Within DFT (PBEsol), a (11$\bar{2}$0)-oriented surface of rhombohedral InScNP (No. 160) (5.6 Å thick film) is found to have an average nearest-neighbor distance ⟨d$_{NN}$⟩ of 2.155 Å, a film thickness (nucleus to nucleus) of 4.647 Å and a smallest interatomic separation of 1.952 Å.
Ba2SnPbZr4O12 (Amm2) was studied in DFT (PBEsol) (remark: doubtful), where its electron effective mass m* equals 1.08 m_0.
Within DFT-LDA, a neutral Al vacancy (V$_{\mathrm{Al}}$) in zinc-blende aluminum phosphide (No. 216) (calculated in a cell of 54 atoms) (remark: doubtful: the moment doesn't fit the electron count, so bands are partly filled on this k-mesh) is found to have a M$_{tot}$ per cell of 1.25 Bohr magnetons and a maximum local spin moment of 0.211 Bohr magnetons.
Within DFT (PBE), a (010)-oriented surface of orthorhombic BaCa$_2$F$_6$ (No. 71) (5.8 Å thick film) is found to have a computed lowest direct bandgap of 5.172 eV.
A (11$\bar{2}$0)-oriented surface of rhombohedral ordered SnS$_{0.2}$Se$_{0.8}$ (No. 166) (6.3 Å thick film) was studied in DFT (PBEsol), where its average nearest-neighbor distance ⟨d$_{NN}$⟩ equals 2.730 Å, its film thickness (nucleus to nucleus) equals 4.453 Å and its smallest interatomic separation equals 2.629 Å.
Within DFT (PBEsol), Sb substituting for Se (Sb$_{\mathrm{Se}}$) (site 2 of 2) in monoclinic Mg$_2$MnSe$_3$ (No. 12) (1/18 substitution) (remark: doubtful) is found to have a M$_{tot}$ per cell of 0.001 Bohr magnetons and a maximum local spin moment of 4.201 Bohr magnetons.
Within AM05, Sn substituting for Ga (Sn$_{\mathrm{Ga}}$) in zinc-blende gallium nitride (No. 216) (1/16 substitution) is found to have a computed largest gap near E$_F$ of 1.475 eV and a computed gap between the highest occupied and lowest unoccupied levels of 0.000 eV. Experimentally, undoped GaN (zincblende, F-43m) has a band gap of 3.3 eV (low temperature).
A (110)-oriented surface of monoclinic W$_6$Mo (No. 12) (13.0 Å thick film) was studied in DFT (PBEsol), where its E$_{surf}$ equals 3.79 J/m².
Within PET-OMAD-S (machine-learned potential), cubic Ru$_4$AlGe$_3$ (No. 229) is found to have an atomic volume of 13.3 Å3/atom.
A neutral Ti-on-Hf antisite in HfTiO4 (Pmc21) (24-atom cell) was studied in HSE06 hybrid DFT, where its computed largest gap near E$_F$ equals 4.254 eV and its computed gap between the highest occupied and lowest unoccupied levels equals 4.254 eV. Experimentally, HfTiO4 (orthorhombic, Pbcn) has an optical gap of 3.42 eV (film, annealed, indirect allowed transition, XPS Hf:Ti 0.38:0.62, optical absorption).
A (100)-oriented surface of monoclinic RuRh (No. 5) (9.1 Å thick film) was studied in PET-OMAD-S (machine-learned potential), where its E$_{surf}$ equals 3.00 J/m².
A sheet of SnPtSeS$_3$ was studied in DFT-LDA, where its directional harmonic mean hole mass ⟨1/m$_h$*⟩⁻¹ equals 0.429 m_0 and its mixing energy relative to isostructural SnPtS$_4$ and SnPtSe$_4$ sheets equals 9.630 meV per atom.
Within PET-MAD-S 1.6 (machine-learned potential), a (11$\bar{2}$0)-oriented surface of trigonal WMoC (No. 156) (6.1 Å thick film) is found to have an E$_{surf}$ of 3.28 J/m².
Within DFT (PBEsol), a neutral Ti vacancy (V$_{\mathrm{Ti}}$) (site 3 of 3) in monoclinic ordered TiGe$_{0.25}$Si$_{1.75}$ (No. 5) (calculated in a cell of 24 atoms) is found to have a N(E) within ~0.4 eV of E$_F$ of 0.446 states/eV per atom.
rhombohedral BaAl$_2$B$_2$O$_7$ (No. 155) was studied in r2SCAN meta-GGA, where its atomic volume equals 14.9 Å3/atom.
Neutral Zr on the Ni site (Zr$_{\mathrm{Ni}}$) in tetragonal Zr$_2$Ni (No. 140) (calculated in a cell of 24 atoms) was studied in DFT (PBE), where its N(E) within ~0.4 eV of E$_F$ equals 1.081 states/eV per atom.
The (110) surface of ZrSSe (Imma) (5.3 Å film) was studied in PET-OMat-S (machine-learned potential), where its E$_{surf}$ equals 0.38 J/m².
Se substituting for S (Se$_{\mathrm{S}}$) in spinel tricobalt tetrasulfide (with 12.5% selenium) was studied in r2SCAN meta-GGA, where its N(E) within ~0.4 eV of E$_F$ equals 0.642 states/eV per atom.
Within GFN1-xTB (tight binding), P substituting for Si (P$_{\mathrm{Si}}$) (next to 2 C) in tetragonal Si$_3$C (No. 115) (1/24 substitution) is found to have a N(E) within ~0.4 eV of E$_F$ of 0.162 states/eV per atom.
Within HSE06 hybrid DFT, the (11-20) surface of SiC (R-3m) (10.8 Å film) (remark: doubtful: the step to a band edge, which was taken from another method's bands, may not hold here) is found to have a valence band maximum below the vacuum level of 5.07 eV. Measurements on SiC (phase not stated) find an ionisation energy of 6.5 eV (approximate value).
tetragonal BaSrHfTiO$_6$ (No. 82) was studied in DFT (PBEsol), where its lattice parameter along the a axis equals 5.691 Å and its c-axis length equals 8.078 Å.
A (11$\bar{2}$0)-oriented surface of ferroelectric lithium niobate (No. 161) (5.1 Å thick film) was studied in DFT (PBEsol), where its valence band maximum below the vacuum level equals 6.81 eV.
A sheet of rhombohedral SnBiSbTe$_4$ (No. 160) (layer count 2) was studied in rev-vdW-DF2, where its average nearest-neighbor distance ⟨d$_{NN}$⟩ equals 3.098 Å, its out-of-plane distance between the outermost atoms equals 25.14 Å and its average interlayer spacing equals 13.95 Å.
Within DFT (PBEsol), a (10$\bar{1}$0)-oriented surface of rhombohedral ordered Hf$_{0.5}$Zr$_{0.5}$C (No. 166) (5.7 Å thick film) is found to have a N(E) within ~0.2 eV of E$_F$ of 0.613 states/eV per atom.